PBEsol predicts that the (001) face of Fe2CoNi (Cmcm) (film 4.1 angstroms in thickness) (remark: doubtful: it includes the strain energy of another functional's geometry) has a surface energy of 2.31 J/m².
PBEsol predicts that Ru2ZnSi (P4/mmm) has a bulk modulus of 232 GPa.
PBEsol gives a slab model of the (110) surface of SiO2 (silicon dioxide) (thickness ≈ 11 Å) a lattice constant a of 5.085 Å, a lattice constant b of 5.085 Å, a mean distance to the nearest neighbour of 1.597 Å and a height between the outermost atoms of 9.891 Å.
PBE gives ordered TiCoSb0.25As0.75 (P-43m) a volume of 15.3 Å³ per atom.
PBE0@PBE gives the (010) face of ordered In0.25Ga0.75P (Cm) (film 3.9 angstroms in thickness) an ionization energy of 6.31 eV.
PBEsol predicts that the (100) face of Li3AgCl3Br (I4mm) (film 10.3 angstroms in thickness) has a calculated smallest direct gap of 3.449 eV.
PBEsol predicts that RuCoSi2 (P21) has a density of states within about 0.2 eV of the Fermi level of 0.567 states/eV per atom, a spin polarisation near the Fermi level of -13.13 % and a largest spin moment on one atom of 0.591 μB.
LDA+SOC gives the (010) face of Ru2Pt (Immm) (film 7.6 angstroms in thickness) a density of states within about 0.2 eV of the Fermi level of 1.434 states/eV per atom.
PBEsol predicts that Na4ZrSnSe6 (P1) has a formation energy of -0.98 eV per atom.
rev-vdW-DF2 predicts that a freestanding sheet of GeO (germanium(II) oxide) (P4/nmm) (3-layer) has an ionization energy of 5.09 eV.
PET-OMat-S (machine-learned potential) predicts that InGa2Al3N6 (Cm) has a volume of 11.8 Å³ per atom.
HSE06@PBE predicts that neutral aluminum on the gallium site in InGaAlAs3 (Imm2) (cell size N_atoms = 30) has a calculated widest gap near the Fermi level of 1.468 eV and a calculated gap between filled and empty levels of 1.468 eV.
PET-OMat-S (machine-learned potential) gives the (11-20) face of Rb2PtC2 (P-3m1) (film 5.5 angstroms in thickness) a surface energy of 0.20 J/m².
LDA gives the (0001) surface of In2S3 (R-3c) (5.9 Å film) (remark: doubtful: it includes the strain energy of another functional's geometry) a surface energy of 0.43 J/m².
LDA predicts that LaYTa2O8 (C2) has a lattice constant a of 7.004 Å, a lattice constant b of 11.00 Å and a lattice constant c of 5.055 Å.
PBEsol gives Cd substituting for Al in B2 RuAl (Pm-3m) (1 in 16) a substitution energy of 2.89 eV.
PBE gives ordered ZnTe0.75Se0.25 (P-43m) a bulk modulus of 46 GPa.
LDA predicts that Sc2ZrAs2Se2 (Pmmm) has a density of states within about 0.4 eV of the Fermi level of 0.360 states/eV per atom.
r2SCAN predicts that Hg3Cd2SeTe4 (Cm) has a mean distance from Cd to its 4 nearest neighbours of 2.802 Å.
r2SCAN predicts that the (001) face of geversite (platinum diantimonide) (film 6.5 angstroms in thickness) has an ionization energy of 4.75 eV.
PBE+D3 predicts that a neutral boron vacancy defect in cristobalite-type boron orthophosphate (48-atom simulation cell, with respect to the elemental phases) (remark: doubtful: it includes the strain energy of another functional's geometry) has a formation energy of 10.65 eV.
PBE+D3(BJ) gives a freestanding sheet of ordered WSe1.5Te0.5 (Pmc21) (1L) a calculated smallest direct gap of 1.472 eV.
r2SCAN+rVV10 gives hafnium-site zirconium in Hf2Ti2AlN3 (P63/mmc) (25% Zr-doped) a density of states within about 0.4 eV of the Fermi level of 0.269 states/eV per atom.
PBEsol predicts that CdCr2Se4 (I41/amd) has a calculated gap between filled and empty levels of 0.158 eV.